r2SCAN meta-GGA gives CoNi4Zn5 (space group P4/mmm) a bulk modulus of 164 GPa.